Formula	Case	Functional	Remark	Result
amorphous form of InGaZnO4	In atom (bonded to 5 O; 3.46 Å from the defect) at interstitial H (charge -1; as a hydroxyl; nearest metals Zn at 2.6 Å, Zn at 2.7 Å, In at 2.7 Å, Ga at 3.1 Å and Ga at 3.3 Å)	LAK on r2SCAN geometries	such values missed their lab check, which had only other elements; a learned potential made the glass; metals trap two of the electrons, and in HSE06 such forms are almost never as stable as charge +1; includes a lasting rearrangement of the glass	C_Q(¹¹⁵In) -252 MHz
amorphous In-Ga-Zn-O (In:Ga:Zn = 2:1:1)	In atom (bonded to 6 O; 3.48 Å from the defect) at an O vacancy (charge +2; the missing O was bonded to 3 In and 1 Zn; nearest metals Zn at 2.1 Å, In at 2.2 Å, In at 2.8 Å, In at 2.9 Å and Ga at 3.1 Å)	r2SCAN	such values missed their lab check, which had only other elements; a learned potential made the glass; includes a lasting rearrangement of the glass	C_Q(¹¹⁵In) -148 MHz; asymmetry parameter η of the electric field gradient tensor 0.63
amorphous In-Ga-Zn oxide (In:Ga:Zn = 3:1:2)	In atom (with a share of the trapped electrons; neighbours O at 2.07, 2.22 and 2.39 Å; nearest metal Zn at 2.75 Å; 1.7 Å from the defect) at an O vacancy (charge 0; the missing O was bonded to 1 In, 2 Ga and 1 Zn; nearest metals In at 1.7 Å, Ga at 2.0 Å, Zn at 2.1 Å, Ga at 2.2 Å and In at 3.7 Å)	HSE06 on r2SCAN geometries	such values missed their lab check, which had only other elements; a learned potential made the glass; it may ionize in a larger cell	C_Q(¹¹⁵In) -451 MHz; asymmetry parameter η of the electric field gradient tensor 0.49
In-Ga-O in the amorphous phase (In:Ga at. ratio 3:1)	In atom (bonded to 6 O; to 5 O without the defect; 3.56 Å from the defect) at an O vacancy (charge +2; the missing O was bonded to 1 In and 2 Ga; nearest metals Ga at 2.0 Å, Ga at 2.1 Å, In at 2.2 Å, Ga at 3.2 Å and In at 3.2 Å)	HSE06 on r2SCAN geometries	such values missed their lab check, which had only other elements; a learned potential made the glass	C_Q(¹¹⁵In) 321 MHz
amorphous In-Ga-Zn-O (In:Ga:Zn = 4:2:3)	In atom (bonded to 5 O; to 6 O without the defect; 2.38 Å from the defect) at an O vacancy (charge 0; the missing O was bonded to 4 In; nearest metals In at 2.2 Å, In at 2.2 Å, In at 2.4 Å, In at 2.4 Å and In at 3.1 Å)	r2SCAN	such values missed their lab check, which had only other elements; a learned potential made the glass	C_Q(¹¹⁵In) 181 MHz; asymmetry parameter η of the electric field gradient tensor 0.49
amorphous In-Ga-Zn-O (In:Ga:Zn = 4:1:1)	In atom (bonded to 5 O; 2.47 Å from the defect) at interstitial H (charge +1; as a hydroxyl; nearest metals Zn at 2.4 Å, In at 2.5 Å, In at 2.6 Å, In at 2.7 Å and In at 2.7 Å)	HSE06 on r2SCAN geometries	such values missed their lab check, which had only other elements; a learned potential made the glass	C_Q(¹¹⁵In) 245 MHz
amorphous In-Ga-Zn-O (In:Ga:Zn = 2:1:2)	In atom (bonded to 5 O; 3.88 Å from the defect) at an O vacancy (charge 0; the missing O was bonded to 1 In, 1 Ga and 2 Zn; nearest metals Zn at 1.6 Å, Ga at 1.8 Å, Zn at 1.8 Å, In at 2.9 Å and Zn at 3.4 Å)	LAK on r2SCAN geometries	such values missed their lab check, which had only other elements; a learned potential made the glass	C_Q(¹¹⁵In) 204 MHz
amorphous form of In2O3	In atom (bonded to 7 O; to 6 O without the defect; 2.79 Å from the defect) at interstitial H (charge -1; as a hydroxyl; nearest metals In at 2.4 Å, In at 2.5 Å, In at 2.6 Å, In at 2.8 Å and In at 3.1 Å)	r2SCAN	such values missed their lab check, which had only other elements; a learned potential made the glass; the structure isn't a minimum in HSE06; metals trap two of the electrons, and in HSE06 such forms are almost never as stable as charge +1; includes a lasting rearrangement of the glass; the sign means little, as η is near 1	C_Q(¹¹⁵In) 100 MHz; asymmetry parameter η of the electric field gradient tensor 0.99
In-Zn-O in the amorphous phase (In:Zn at. ratio 5:1)	In atom (bonded to 6 O; to 5 O without the defect; 2.92 Å from the defect) at interstitial H (charge -1; as a hydroxyl; nearest metals Zn at 2.5 Å, In at 2.6 Å, In at 2.8 Å, In at 2.9 Å and In at 2.9 Å)	r2SCAN	such values missed their lab check, which had only other elements; a learned potential made the glass; it may ionize in a larger cell; metals trap two of the electrons, and in HSE06 such forms are almost never as stable as charge +1; includes a lasting rearrangement of the glass	C_Q(¹¹⁵In) -195 MHz; asymmetry parameter η of the electric field gradient tensor 0.52